Calculated properties

Formula  Space group  System  Theory  Remark  Result
hydroxylated monoclinic HfO2(001), with 7.6 bridging OH per nm²  -  F atom (in F5Mo; bonded to Mo, and to Hf of the surface) of reacted MoF6 (split into F5MoO (with O from the slab, on Hf) and F (on Hf)), coverage 0.95 per nm²  r2SCAN on r2SCAN+rVV10 geometries  other products may be lower  ground-state QTAIM charge of F -0.77 e; net Bader charge of the core-ionized fluorine atom, core-hole charge included -0.02 e; gain in QTAIM electron population of the adsorbate due to the core hole (exaggerates the charge transfer) 0.32
bare Ir(111)  -  band of the in-plane vibration of H bonded to three Ir (the lower in wavenumber of 2 such; one mode per cell) at the reacting site after the step Ru(EtCp)2 → C14H17Ru* + H* (Ru(EtCp)2 dissociates at a C-H bond of an ethyl's CH3), 1.0 nm² cell  rev-vdW-DF2  such values missed their lab check in r2SCAN+rVV10; the product may have lower forms  vibrational frequency in the harmonic approximation 572 cm-1
the reaction HCOOH* → HCO* + OH* on Ru(10-15) precovered with 8.9 CO per nm²  -  1.35 nm² cell  rev-vdW-DF2  the barrier may be too high, as the path starts above the reactants' lowest state; the layer rearranges into a higher form than its reference, and a lower one may exist; the search may have missed a lower arrangement of the layer  d(C–O) at the transition state for the bond being cleaved 1.63 Å; magnitude of the imaginary vibrational wavenumber at the saddle point, slab kept rigid 112 cm-1; q<sub>Bader</sub>(ads) at the TS -0.59 e; ZPE(TS) − ZPE(reactant state) -0.08 eV
w-aluminum nitride  -  substitutional titanium on the aluminum site complexed with substitutional zinc on the aluminum site (Ti<sub>Al</sub>–Zn<sub>Al</sub>), charge +1, spin 1/2, about Cs symmetry, nucleus: Al with 4 N at 1.87 to 1.90 Å, 1.9 Å from the atom with the most spin, mean of 2 alike  HSE06 hybrid DFT  -  ²⁷Al quadrupolar coupling constant 4.80 MHz; asymmetry parameter η 0.48; Voronoi spin population of the atom -0.003 electrons; site-projected net spin of s character (PAW sphere) -0.003 electrons; integrated p spin density inside the atomic PAW sphere -0.004 electrons; atomic d spin population ρ<sub>d</sub> (PAW sphere) 0.003 electrons
elementary step Si<sub>3</sub>H<sub>8</sub>(ads) → SiH<sub>3</sub>SiHSiH<sub>3</sub>(ads) + H(ads) on CH<sub>2</sub>CHCH<sub>2</sub>-precovered (2.9 nm⁻²) δ-Ni<sub>2</sub>Si(100) with Ni termination, indexed in the b < a < c setting  -  cell cross-section 1.05 nm^2  harmonic transition-state theory on optB88-vdW//rev-vdW-DF2  the same calculation in rev-vdW-DF2 missed its lab check on clean surfaces' barriers; the layer rearranges into a higher form than its reference, and a lower one may exist; an adsorbate has partly split; an adsorbed state may be short-lived  log10 of the reverse reaction rate per site in s⁻¹ at unit coverages and 300 °C 10.0
elementary reaction SiH<sub>2</sub>I<sub>2</sub>* → SiHI<sub>2</sub>* + H* on the Si-terminated (111) surface of C54-phase TiSi<sub>2</sub> at a preadsorbed F coverage of 15.4 nm⁻²  -  cell cross-section 1.36 nm^2  r2SCAN+rVV10//rev-vdW-DF2  the same calculation in rev-vdW-DF2 missed its lab check on clean surfaces' barriers; the surface itself rearranges; the layer rearranges into a lower form than its reference; the layer has a lower arrangement that the search missed; counts from the reactant's rearranged layer; the top may be too high, as its layer is in a higher form than the reactant's; may include a further rebuilding of the surface  E<sub>a</sub> from the adsorbed reactant 1.28 eV
amorphous gallium-zinc oxide (1:2 Ga:Zn)  -  Zn atom (bonded to 4 O; 3.92 Å from the defect) at an O vacancy holding one H (charge -1; as H on metal; the missing O was bonded to 4 Zn; nearest metals Zn at 1.7 Å, Zn at 2.0 Å, Zn at 2.3 Å, Zn at 2.7 Å and Zn at 3.3 Å)  r2SCAN meta-GGA  such values missed their lab check; a learned potential made the glass; it may ionize in a larger cell; metals trap two of the electrons, and in HSE06 such forms are almost never as stable as charge +1; includes a lasting rearrangement of the glass  electric quadrupole interaction constant C_Q(⁶⁷Zn) -16.7 MHz; electric field gradient asymmetry parameter 0.53
reaction H<sub>2</sub>O + Sc(OH)<sub>2</sub>(OScCl<sub>2</sub>(H<sub>2</sub>O))(H<sub>2</sub>O) → ScCl<sub>2</sub>(OH)(H<sub>2</sub>O) + Sc(OH)<sub>3</sub>(H<sub>2</sub>O) in water  -  1 mol dm⁻³ in pure water, undissociated forms, no explicit solvent  ωB97M-V/C-PCM//B3LYP-D4  checked against only a few measurements  Δ<sub>r</sub>G(25 °C) 33.8 kJ mol⁻¹
amorphous InGaZnO<sub>4</sub> with 6.9 OH groups/nm²  -  surface O atom (bonded to Ga, and to Zr of the adsorbate; 0.4 Å below the adsorbate-free surface's top heavy atom) beside the adsorbed product of the step O-H* + O-Zr(NEtMe)3* → (O)2Zr(NEtMe)2* + HNEtMe (earlier: Zr(NEtMe)4 binds at O-H and loses NEtMe as HNEtMe), surface concentration Γ = 0.86 nm⁻²  r2SCAN on r2SCAN+rVV10 geometries  one small patch, and a learned potential made the glass; the surface is metastable, as it has a lower form; the product may have lower forms  ground-state QTAIM charge of O -1.27 e; net Bader charge of the core-ionized oxygen atom, core-hole charge included -0.76 e
amorphous In-Zn oxide (In:Zn = 1:2)  -  Zn atom (bonded to 5 O; 3.03 Å from the defect) at an O vacancy holding two H (charge +2; as one H on metal and a hydroxyl; the missing O was bonded to 1 In and 3 Zn; nearest metals Zn at 1.9 Å, Zn at 2.0 Å, In at 2.2 Å, Zn at 2.2 Å and Zn at 2.8 Å)  r2SCAN meta-GGA  such values missed their lab check; a learned potential made the glass  electric quadrupole interaction constant C_Q(⁶⁷Zn) -9.6 MHz; electric field gradient asymmetry parameter 0.33
cadmium telluride  F-43m  fully relaxed (111)[-1-12] shear deformation  r2SCAN meta-GGA  past the first instability in r2SCAN  ε<sub>⊥</sub> (normal to the slip plane) at shear strain γ = 28% 1.7 %; ε<sub>⊥</sub> (normal to the slip plane) at shear strain γ = 31.5% 2.2 %; ε<sub>⊥</sub> (normal to the slip plane) at shear strain γ = 35% 2.8 %; ε<sub>⊥</sub> (normal to the slip plane) at shear strain γ = 38.5% 3.4 %; ε<sub>⊥</sub> (normal to the slip plane) at shear strain γ = 40.2% 3.8 %; ε<sub>⊥</sub> (normal to the slip plane) at shear strain γ = 42% 4.3 %
divanadium nitride  P-31m  B bound to the V vacancy, B coordinated by 1 N, vacancy formation energy included, referenced to α-rhombohedral B and elemental V  r2SCAN+rVV10 on rescaled r2SCAN geometries  not checked against measurements  solution energy E<sub>sol</sub> excluding zero-point energy 3.15 eV
hydroxylated hexagonal La2O3(0001), with 10.0 OH per nm²  -  surface O atom (bonded to 2 H and La; donating an H bond to O; 0.1 Å above the adsorbate-free surface's top heavy atom) beside intact adsorbed acetylacetone (enol), coverage 0.83 per nm²  r2SCAN on r2SCAN+rVV10 geometries  one of several forms of this termination; the surface is metastable, as it has a lower form; at best metastable, as a reacted form is lower; a bond of the surface opens  ground-state QTAIM charge of O -1.33 e
amorphous 3:2:1 indium-gallium-zinc oxide  -  O atom (bonded to 1 In and 2 Ga; 2.73 Å from the defect) at an O vacancy holding two H (charge +2; as one H on metal and a hydroxyl; the missing O was bonded to 2 In and 2 Ga; nearest metals Ga at 1.7 Å, In at 2.3 Å, In at 2.4 Å, Ga at 2.6 Å and In at 3.5 Å)  r2SCAN meta-GGA  such values missed their lab check; a learned potential made the glass  ¹⁷O NMR quadrupolar coupling parameter C_Q 4.32 MHz; electric field gradient asymmetry parameter 0.77
amorphous indium-gallium oxide (1:1 In:Ga)  -  In atom (bonded to 6 O at 2.11 to 2.44 Å), pristine, quenched model 7  r2SCAN meta-GGA  such values missed their lab check, which had only other elements; a learned potential made the glass  C_Q (e²qQ/h) of ¹¹⁵In 212 MHz; electric field gradient asymmetry parameter 0.76
niobium  Im-3m  lithium interstitial migration  r2SCAN meta-GGA  not checked against measurements; too small to resolve in some methods; activation energies built on it missed their lab check  barrier to long-range 3D migration 0.02 eV
Si  Fd-3m  Ag on Si's site at the Lomer edge dislocation, Burgers vector 1/2⟨110⟩, line along ⟨110⟩, glide plane (001), core structure: 5/7 ring, one defect per 15.4 Å of line  dielectric-dependent r2SCAN hybrid on r2SCAN geometries  the same calculation in r2SCAN missed its lab check; may be much too strong, as the cell's other dislocations add to the shear; the crystal between the cell's cores is strongly sheared  binding energy to the dislocation (positive = attractive) for a mid-gap Fermi level, charge state -1 at the core and 0 in the bulk 1.35 eV
unpassivated (110) face of rutile-structured SnO<sub>2</sub>  -  ordered monolayer of the phosphonic acid C2H7O3P (R-PO(OH)2 → RPO3H* + H*, R = ethyl, H* on a surface anion), areal density 4.66 nm⁻², 2-molecule supercell  BEEF-vdW on rev-vdW-DF2 geometries  this kind of calculation missed its lab check; sensitive to the slab's thickness; such changes were mostly too negative; not every molecule is bonded to the surface  coating-induced vacuum level shift without band bending -1.94 eV
gas-phase ligand exchange between RhH(CO)<sub>4</sub> and In(CH<sub>3</sub>)<sub>3</sub> to form Rh(CH<sub>3</sub>)(CO)<sub>4</sub> and InH(CH<sub>3</sub>)<sub>2</sub>  -  -  PBE0-D3(BJ)//ωB97X-D3(BJ)  not checked against measurements  reaction enthalpy ΔH<sub>r</sub> (298 K) 50.5 kJ mol⁻¹
amorphous indium-gallium oxide (2:1 In:Ga)  -  O vacancy (charge 0)  r2SCAN meta-GGA  not checked against measurements; a learned potential made the glass; with the core hole its sign may differ; some sites may ionize in a larger cell; some sites aren't minima in HSE06; some sites include a lasting rearrangement of the glass  initial-state O 1s core-electron binding energy shift (ΔCEBE) from the same atoms in the defect-free host, averaged over O within 4 Å of the defect, mean of 29 sites sampled 0.04 eV; initial-state O 1s binding energy shift (averaged over O atoms within 4 Å of the defect, relative to the same atoms in the defect-free structure, minimum of 29 sites) -0.21 eV; highest of 29 per-site averages of the initial-state O 1s XPS binding energy shift for oxygen within 4 Å of the defect, with respect to the same atoms in its absence 0.30 eV; site-to-site 1σ variation in the initial-state O 1s CLS for 29 sites, each an average over O within 4 Å of the defect, relative to the same atoms without the defect 0.09 eV
hexagonal boron nitride  -  substitutional aluminum on the boron site complexed with a nitrogen vacancy (Al<sub>B</sub>–V<sub>N</sub>), at the measured lattice, charge 0, spin 1/2, about C2 symmetry, nucleus: Al with 2 N at 1.79 Å, part of the defect, 2.19 Å from the atom with the most spin  DD-PBE0 on HSE06 geometries  the isotropic part lacks core polarization  a<sub>iso</sub>(²⁷Al) -109 MHz; axial part b of the aluminum-27 hyperfine interaction (A∥ = A<sub>iso</sub> + 2b) 18.5 MHz
IrAl  Pm-3m  vacancy-mediated migration of magnesium, Ir-site substitutional–vacancy pair, vacancy also on the Ir site  r2SCAN meta-GGA  not checked against measurements; the ideal crystal is unstable in this method; an upper bound; activation energies built on it missed their lab check  barrier to long-range 3D migration 5.12 eV; highest transition-state energy among the impurity hops, referenced to the ground-state impurity–vacancy complex 1.58 eV
baddeleyite (zirconia)  -  substitutional lanthanum on the zirconium site complexed with substitutional lanthanum on the zirconium site (La<sub>Zr</sub>–La<sub>Zr</sub>), charge -1, spin 1/2, about C1 symmetry, nucleus: Zr with 7 O at 2.05 to 2.27 Å, 2.18 Å from the atom with the most spin  r2SCAN on HSE06 geometries  this charge is never the stable one; the isotropic part lacks core polarization; in a test radical the isotropic part was over 25% off the all-electron value  ⁹¹Zr anisotropic hyperfine coupling constant b (A∥ = a + 2b) 0.41 MHz
diamond-cubic germanium  Fd-3m  boron on a lattice site complexed with sulfur on a lattice site (B<sub>Ge</sub>–S<sub>Ge</sub>), at the measured lattice, charge 0, spin 1/2, about Cs symmetry, nucleus: S with 1 B at 2.01 Å and 2 Ge at 2.46 Å, part of the defect, 2.96 Å from the atom with the most spin  r2SCAN on HSE06 geometries  the isotropic part lacks core polarization  A<sub>iso</sub>(³³S) 114 MHz; b(³³S) [A∥ = a + 2b] 9.67 MHz